First-principles data

Task: estimate the isotropic Eliashberg theory in r2SCAN result for hexagonal Ti$_3$Nb$_2$C$_3$N$_2$ (space group P6$_3$mc, #186).
Answer: isotropic Eliashberg T$_c$ 4.9 K

Task: estimate the isotropic Eliashberg theory in r2SCAN result for orthorhombic Nb$_{19}$Ge$_5$ (space group Pmmm, #47) (spin-orbit: if heavy).
Answer: isotropic Eliashberg T$_c$ 21.2 K

Q: What does isotropic Eliashberg theory in r2SCAN give for TiV9W2Si4 (space group P-4m2)?
A: The isotropic Eliashberg T$_c$ is 14.0 K.

Task: estimate the Eliashberg theory (on r2SCAN's linear response, with PBEsol's spin-orbit correction) result for orthorhombic HfVMo (space group Imma, #74) (spin-orbit: if heavy).
Answer: isotropic Eliashberg T$_c$ 1.5 K, anisotropic Eliashberg T$_c$ (r2SCAN, with any spin-orbit correction) 1.7 K, electron-phonon coupling constant λ 0.51, logarithmic average phonon frequency ω$_{log}$ in r2SCAN, including any spin-orbit correction 17.6 meV, Sommerfeld constant from r2SCAN with any spin-orbit coupling correction included 12.51 mJ/(mol K²) and defect-free London length λ$_L$ calculated with r2SCAN, including the spin-orbit correction if any 62 nm

Task: estimate the isotropic Eliashberg theory in r2SCAN result for rhombohedral Ir$_5$Si$_3$ (space group R-3m, #166).
Answer: isotropic Eliashberg T$_c$ 0.0 K

Q: What does isotropic Eliashberg theory in r2SCAN give for rhombohedral ScNb$_2$MoC$_3$H (space group R3m, #160) (spin-orbit: if heavy)?
A: The isotropic Eliashberg T$_c$ is 6.3 K.

Q: What does isotropic Eliashberg theory in r2SCAN give for tetragonal AlSi$_2$ (space group I4$_1$/amd, #141) (spin-orbit: if heavy)?
A: The isotropic Eliashberg T$_c$ is 0.6 K.

Q: What does isotropic Eliashberg theory in r2SCAN give for tetragonal Ti$_2$Nb$_2$In (space group P4/nmm, #129)?
A: The isotropic Eliashberg T$_c$ is 7.2 K.